Simulation summary

With transition-state theory on rev-vdW-DF2//r2SCAN+rVV10 (no better than guessing on published processes), we obtain for the initial uptake of TaCl5 after the inhibitor aniline (100 Pa; a full layer wherever it stays) on clean tungsten (110) versus OH-terminated amorphous SiO₂ (4.1 OH/nm²) (precursor gas at 10 Pa) (remark: this method missed its lab check on sticking probabilities; first steps on ideal surfaces, not a film's selectivity; one patch of a glass that a learned potential made; the slab has a lower form; this approach missed its lab check on selectivity; uptake on W(110) may be too high) a log10 of the uptake rate on W(110) over that on SiO2 (250 °C) of 0.4, a log10 of the uptake rate on W(110) over that on SiO2 (400 °C) of 0.8 and a log10 of the uptake rate on W(110) over that on SiO2 (550 °C) of 1.0.

With rev-vdW-DF2, we obtain for the reaction HF* + O* → OH* + F* on Si-terminated tetragonal WSi2(112) (remark: this method missed its lab check; the surface itself rearranges; a lower minimum lies just before the saddle; the saddle is mainly another motion than the bond's breaking; the top lies below the separated reactants or products) an activation barrier from the separately adsorbed reactants of -0.21 eV.

With hybrid DFT (HSE06), we obtain for defect complex V_O + 2 H near the heterointerface of a monoclinic HfO₂(001) film on amorphous SiO₂ (1.5 Å from interface 1, on the monoclinic HfO₂ side) (remark: one site in one model) a net spin moment (charge state 0) of 0.00 μB.

With r2SCAN on HSE06 geometries, we obtain for Mg on Si's site next to N on O's site in alpha-quartz SiO2 (P3221) (charge +2, spin 1/2, about C1 symmetry, nucleus: O with 1 N at 1.47 Å, 1 Si at 1.70 Å and 1 Mg at 2.00 Å, 1.47 Å from the atom with the most spin) a quadrupole coupling eQVzz/h of ¹⁷O of -10.3 MHz and a net spin on the atom (in its Voronoi cell) of 0.057 electrons.

Calculations on trigonal CuNiSb₂ (P3̄m1, No. 164) (orientation-averaged, single crystal, diffuse surface scattering (p = 0)) with RPBE + a Boltzmann size-effect model (remark: not checked against measurements; its bulk resistivity comes from a calculation that missed its lab check) yield a square-wire resistivity at 295 K (5 nm wide) of 36.9 μΩ cm, a square-wire resistivity at 295 K (10 nm wide) of 24.1 μΩ cm, a square-wire resistivity at 295 K (20 nm wide) of 17.7 μΩ cm and a square-wire resistivity at 295 K (50 nm wide) of 13.9 μΩ cm.

With hybrid DFT (HSE06), we obtain for a gallium vacancy neighboring silicon incorporated on the gallium sublattice in GaN (charge -1, spin 1/2, about C1 symmetry, nucleus: Ga with 4 N at 1.94 to 1.96 Å, 4.74 Å from the atom with the most spin) a quadrupole coupling eQVzz/h of ⁶⁹Ga of 3.01 MHz, a field-gradient asymmetry η of 0.82, a net spin on the atom (in its Voronoi cell) of 0.003 electrons, a net s spin on the atom (in its PAW sphere) of 0.001 electrons, a net p spin on the atom (in its PAW sphere) of 0.002 electrons and a net d spin on the atom (in its PAW sphere) of 0.001 electrons.

Calculations on the gas-phase dissociative electron attachment e⁻ + C4F10 → n-C4F9⁻ + F (parent molecule: decafluorobutane) with r2SCAN-D4//ωB97X-D3(BJ) (remark: not checked against measurements) yield a thermochemical threshold energy at 0 K of 3.29 eV.

With DFT (r2SCAN), we obtain for an interstitial hydrogen atom neighboring calcium incorporated on the hafnium sublattice in m-HfO₂ (charge -1, C1 symmetry, local vibrational mode: the 2nd highest of 3, a bend or wag of H across its bond to O) a harmonic wavenumber of 1255 cm-1 and a harmonic wavenumber (D in place of the defect's H) of 903 cm-1.

Calculations on a free-standing (111) film of 5 cation layers cut from monoclinic (P21/c) ZrO2 (at -1.5% biaxial strain, bare) with LDA on r2SCAN+rVV10 geometries (remark: not checked against measurements) yield a surface energy (mean of both faces, relative to the equally strained crystal) of 1.47 J/m2, an energy relative to the bulk monoclinic (P21/c) phase without strain of 438.6 meV per cation, an energy of the equally strained crystal that it was cut from relative to the bulk monoclinic (P21/c) phase without strain of -1.8 meV per cation and a magnitude of the difference between its faces' vacuum levels of 0.00 eV.

Calculations on a Zn atom (bonded to 4 O at 1.90 to 2.09 Å) in amorphous 2:3:1 indium-gallium-zinc oxide (melt-quench model no. 1, without defects) with LAK on r2SCAN geometries (remark: such values missed their lab check; a learned potential made the glass) yield a quadrupole coupling C_Q of ⁶⁷Zn of 26.1 MHz.

With ωB97M-V/SMD//B3LYP-D4, we obtain for the breaking of the Ga-O bond in a cluster model of Ga₂O₃, Ga(OH)F(H₂O)-OGa(OH)₂(H₂O), by aqueous H₂O₂ along a pathway that preserves the latter's O-O bond (3 additional explicit waters, etchant concentration 1 mol L⁻¹, via initial coordination of the entering ligand to the metal, not the lowest route located) (remark: this method missed its lab check; the metal has fewer neighbors than in many solids, so may react far more easily than its film; the metal may hold too few waters; ωB97M-V's barriers on metals are below measured ones; forms with a further bridge, which can be much lower, were left out) a Gibbs energy barrier at 25 °C (largest rise from the reactants or any minimum reached first) of 49.9 kJ/mol.

Calculations on the reaction O-H* + HfCp2Me2 → O-Hf(C5H5)Me2* + CpH (HfCp2Me2 = bis(cyclopentadienyl)dimethylhafnium) on amorphous Ta₂O₅ with 4.7 OH/nm² (surface cell area 1.27 nm²) with r2SCAN+rVV10 (remark: this method missed its lab check on barriers; one patch of a glass that a learned potential made; the slab has a lower form) yield an activation barrier (from the adsorbed state) of 1.42 eV and a transition-state energy (relative to the separated reactants) of 0.03 eV.

Calculations on the aqueous-phase reaction of HF, aided by H₃O⁺, with the silicon nitride model compound Si(NH₂)₃-N(SiH₃)₂ to break the Si–N bond (associative mechanism, 3 additional explicit waters, preformed etchant complex at 1 mol/L) with ωB97M-V/SMD//B3LYP-D4 (remark: this method missed its lab check; probably overstates the barrier, as another protonated group would leave first; ωB97M-V's Si-N barriers are far below those from measured etch rates) yield a gas-phase electronic part of the Gibbs energy barrier at 25 °C of 134.3 kJ/mol, a continuum solvation part of the Gibbs energy barrier at 25 °C of -39.2 kJ/mol, a zero-point part of the Gibbs energy barrier at 25 °C of -13.0 kJ/mol, a thermal enthalpy part of the Gibbs energy barrier at 25 °C of -2.5 kJ/mol and an entropic (-TΔS) part of the Gibbs energy barrier at 25 °C of 5.1 kJ/mol.

Calculations on interstitial H (charge 0; as H on metal; nearest metals Zn at 1.7 Å, Ga at 2.8 Å, Ga at 2.8 Å, Zn at 3.0 Å and Zn at 3.1 Å) in amorphous In-Ga-Zn oxide (In:Ga:Zn = 1:3:2) with DFT (r2SCAN) (remark: not checked against measurements; a learned potential made the glass; the structure isn't a minimum in HSE06; this form is never the stable one in HSE06) yield a standard deviation of the whole ESR pattern from In, Ga and H hyperfine splittings of 18.7 mT, a standard deviation of the whole ESR pattern from In, Ga and H hyperfine splittings (without the nucleus that adds most) of 2.4 mT and a participation ratio of the spin (as a share of a cell of about 170 atoms) of 0.028.

Calculations on the model's 25 Si atoms bonded to four O in the amorphous SiO2 in a stack of SiO₂/4H-SiC(112̄0) system with nitrogen incorporation with PBEsol on HSE06 geometries (remark: atoms' shifts narrowly missed their lab check; one small model of the interface; the frozen core made Si's shifts 12% too large in test molecules; includes this model's interface dipole) yield a mean initial-state Si 2p binding-energy shift (relative to the mean line inside the 4H-SiC) of 0.99 eV, a lowest initial-state Si 2p binding-energy shift (relative to the mean line inside the 4H-SiC) of 0.66 eV and a highest initial-state Si 2p binding-energy shift (relative to the mean line inside the 4H-SiC) of 1.30 eV.

Calculations on a single C_Rh defect on a site 4.5 Å under the stepped (211) surface of Rh (off-site relaxation of C) with BEEF-vdW on rescaled rev-vdW-DF2 geometries (remark: the same calculation in rev-vdW-DF2 missed its lab check on pure metals) yield a substitution energy (C taken from gaseous CH4 minus 2 H2, Rh returned to solid Rh) of 3.46 eV.

Calculations on In on Sn's site beside a vacancy of S in free-standing monolayer 1T-SnS2 with rev-vdW-DF2 (remark: such values missed their lab check) yield a transition level above valence band (+1/0) of 1.09 eV, a transition level below conduction band (+1/0) of 0.40 eV, a transition level relative to the vacuum level (+1/0) of -5.86 eV, a transition level above valence band (0/-1) of 1.43 eV, a transition level below conduction band (0/-1) of 0.05 eV and a transition level relative to the vacuum level (0/-1) of -5.51 eV.

Calculations on the elementary step HCOOH* → HCO* + OH* over Mo(110) in the presence of 2.7 preadsorbed CH₂CHCH₂ species per nm² (supercell area of 1.12 nm²) with harmonic transition-state theory on RPBE//rev-vdW-DF2 (remark: may be too fast, as any rise to the separated fragments isn't counted) yield a log10 of the backward rate constant in s⁻¹ (300 °C, per site at unit coverages) of -3.0.

With B2GP-PLYP-D3(BJ)//ωB97X-D3(BJ), we obtain for the gas-phase dissociative electron attachment e⁻ + InCl2(SMe) → InCl(SMe) + Cl⁻ (remark: not checked against measurements) a thermochemical threshold energy at 0 K of 0.20 eV.

With r2SCAN with semicore states, we obtain for an O atom (bonded to 3 In and 1 Ga at 1.87 to 2.28 Å) in amorphous In-Ga-Zn oxide (In:Ga:Zn = 2:2:1) (defect-free, quenched sample 3) (remark: such values missed their lab check; a learned potential made the glass) a quadrupole coupling C_Q of ¹⁷O of -2.82 MHz.

Calculations on bcc W(110) under a thin melt-quenched Ta layer (layer atom density 28 per nm², sample mean (N = 2), simulation cell area 114 Å²) with LAK + Boltzmann transport (remark: the same calculation in r2SCAN missed its lab check; a learned potential made the layer; so thin a layer can crystallize, which makes the result depend on the cell; the samples are probably one ordered structure) yield a diffuseness 1 - p of electron scattering (share of drift momentum lost, 0 if specular) of 0.015, an added resistivity times thickness per surface of a thick film (averaged over current directions) of 0.25 μΩ cm nm, an added resistivity times thickness per surface of a thick film (current along [001]) of 0.21 μΩ cm nm and an added resistivity times thickness per surface of a thick film (current along [1-10]) of 0.29 μΩ cm nm.

With ωB97X-D3(BJ), we obtain for the product complex of the gas-phase ligand exchange Rh(CH2CHCH2)(CO)2 + SiH3N(CH3)2 → Rh(N(CH3)2)(CO)2 + SiH3CH2CHCH2 (spin multiplicity 1) an entropy at 298 K and 1 bar relative to the separated reactants of -200.5 J/(mol K) and a total Hirshfeld charge on the first reactant's atoms of 0.26 e.

Calculations on the gas-phase reaction Zr(OEt)4 + H2S → Zr(OEt)3(SH) + EtOH with r2SCAN-D4//PBE0-D3(BJ) (remark: not checked against measurements; the saddle lies below the separated products; the barrier from the reactants' complex may be much higher) yield an activation enthalpy at 298 K (one step, from separated reactants) of -4.9 kJ/mol.

Calculations on the reaction HMe-amd* → Me-amd* + H* on Ni-terminated δ-Ni2Si(100) (axes b < a < c) (HMe-amd: N,N'-dimethylacetamidine, Me-amd: N,N'-dimethylacetamidinate) with rev-vdW-DF2 yield a N-H distance in the transition state (breaking bond) of 1.46 Å, a magnitude of the transition state's imaginary frequency (rigid slab) of 1181 cm-1, a net Bader charge on the adsorbate in the transition state of -0.25 e and a zero-point correction to the forward barrier of -0.20 eV.

With ωB97M-V//ωB97X-D3(BJ), we obtain for gaseous SeBr3⁻ (anion of: selenium tribromide) a ground-state spin multiplicity of 1.

With binary-encounter-Bethe (BEB) theory on Hartree-Fock orbitals with an ωB97M-V threshold, we obtain for gaseous Al(O2CH)3 (name: tris(formato)aluminium) (remark: not checked against measurements) a total electron-impact ionization cross section at 12 eV of 0.0149 Å², a total electron-impact ionization cross section at 15 eV of 0.602 Å², a total electron-impact ionization cross section at 20 eV of 2.70 Å², a total electron-impact ionization cross section at 30 eV of 7.35 Å², a total electron-impact ionization cross section at 50 eV of 12.2 Å² and a total electron-impact ionization cross section at 70 eV of 14.1 Å².

With DFT-PBEsol, we obtain for ZrO₂:Ge (Pca2₁, Ge on 6.25% of cation sites) ((111) layer under equibiaxial strain of -2%, one Zr₃₀Ge₂O₆₄ special quasi-random cell, domain-wall-free switching with interchange of spacer and polar sublayers) (remark: the same calculation in r2SCAN+rVV10 missed its lab check; probably an upper bound; real films switch at far lower fields) an intrinsic coercive field from the path's steepest slope (forward) of 6.8 MV/cm and an intrinsic coercive field from the path's steepest slope (backward) of 7.0 MV/cm.

Calculations on the reaction Rh(Me-amd)* → Rh(CH3NC(CH3)NCH2)* + H* on Al/Rh-terminated RhAl(110) (Me-amd: N,N'-dimethylacetamidinate) with rev-vdW-DF2 (remark: this method missed its lab check; the barrier may be too low, as DFT didn't follow the whole path) yield an activation barrier from the adsorbed reactant of 0.67 eV.

In experiments on Nb (Im-3m), a = 3.3 Å (293 K, X-ray diffraction). Calculations on Nb with DFT-PBEsol yield a lattice constant a of 3.272 Å.

Calculations on Hf on Mo's site beside a vacancy of Te in free-standing monolayer 2H-MoTe2 with rev-vdW-DF2 yield a most stable charge with Fermi level in mid gap of -1 e.

Calculations on an isolated pair of neutral Ti and Pt atoms (lowest electronic state found) with scalar-relativistic r2SCAN yield a highest occupied orbital energy (0.3 Å apart) of -4.50 eV, a highest occupied orbital energy (0.35 Å apart) of -5.36 eV, a highest occupied orbital energy (0.4 Å apart) of -4.71 eV, a highest occupied orbital energy (0.45 Å apart) of -1.92 eV, a highest occupied orbital energy (0.5 Å apart) of -3.24 eV and a highest occupied orbital energy (0.6 Å apart) of -2.81 eV.

Calculations on Si-terminated TaSi₂(101̄2) with one Ta atom 1.2 Å below the surface replaced by W with BEEF-vdW on rescaled rev-vdW-DF2 geometries (remark: the same calculation in rev-vdW-DF2 missed its lab check on pure metals) yield a substitution energy (W taken from solid W, Ta returned to solid Ta) of 0.55 eV and a segregation energy (from the like site 4.2 Å deep, negative if this site is favored) of -0.03 eV.